MgSiO3 (Fddd) by r2SCAN meta-GGA => calculated Eg (direct) 6.39 eV; vs measured: MgSiO3 (enstatite, Pbca): band gap = 8.8 eV (300 K, normal-incidence specular reflectance)
La2MgSnTe6 (P4mm) by r2SCAN+rVV10 => volume per atom 31.0 Å³/atom
MgBe3SiP4(21-30) (No. 186) by r2SCAN meta-GGA (remark: perhaps lowered by a distortion) => surface energy γ 0.88 J m-2
Mg3B2N4 (No. 11) by r2SCAN meta-GGA => net spin moment 0.00 μ_B/atom
CsRbKAuPb3Sn (Pc), (10-1) surface by r2SCAN meta-GGA => surface energy γ 0.20 J m-2
Ge2S3F2 (No. 165) by r2SCAN+rVV10 => volume per atom 22.1 Å³/atom
lithium aluminum hydride LiAlH4 (No. 14) by r2SCAN meta-GGA => ΔEf -0.23 eV atom⁻¹; vs measured: LiAlH4 (monoclinic, P21/c): formation enthalpy = -117 kJ/mol, or -0.202 eV/atom (298.15 K)
cesium thallium niobium selenide Cs2TlNbSe4 (No. 19) by HSEsol => volume per atom 36.3 Å³/atom
bismuth cobalt manganese oxide Bi2CoMnO6 (No. 146) by r2SCAN+U => crystal density 8.65 g/cm3, signed distance to the hull of all other phases (positive above) 28 meV per atom
Y6O8(O2) (No. 12) by r2SCAN meta-GGA => volume per atom 13.4 Å³/atom
Ga2SiS5 (Cmc21) by r2SCAN+rVV10 => calculated electronic band gap 2.74 eV
Bi5Fe7O18 (C2), (110) surface by r2SCAN meta-GGA => surface energy γ 0.64 J m-2
Rb3AsTeSeS2 (No. 14), start: r²SCAN by G0W0@r2SCAN => min. Eg^dir (G0W0, r2SCAN start) 3.65 eV, difference between the direct and fundamental band gaps (G0W0 from r2SCAN) 0.04 eV
sodium lithium cobalt oxide Na2Li4Co2O5 (No. 31) by r2SCAN+U => volume per atom 11.3 Å³/atom
Mo2(BO3)F3 (No. 155) by HSE06 hybrid DFT => average altermagnetic spin splitting (HSE06) 0.015 eV
yttrium copper oxide YCu5O4 (No. 15) by r2SCAN meta-GGA => net spin moment 0.00 μ_B/atom